DFT results

bare (010) surface of NiSi (space group Pnma, b < a and b < c), surface Ni atom (bonded to 4 Si, and to N of the adsorbate; 0.2 Å above the adsorbate-free surface's top heavy atom; one of 2 alike) beside intact adsorbed Sn(NMe2)4, coverage 0.44 per nm² by PBEsol ΔSCF on r2SCAN+rVV10 geometries (remark: its lab check passed, but had no case like this; the thin slab distorts; the surface is metastable, as it has a lower form; at best metastable, as a reacted form is lower) → Ni 2p3/2 relative binding energy (substrate line set to zero) -0.69 eV
adsorbate-free Ni(111), surface Ni atom (bonded to 9 Ni, and to N of the adsorbate; 0.1 Å above the adsorbate-free surface's top heavy atom) beside the adsorbed product of the step NH3 → NH2* + H* (NH3 dissociates at a bond to H), coverage 1.20 per nm² by RPBE ΔSCF on r2SCAN+rVV10 geometries (remark: the product may have lower forms; about the mean of a spin-split line) → Ni 2p3/2 relative binding energy (substrate line set to zero) 0.17 eV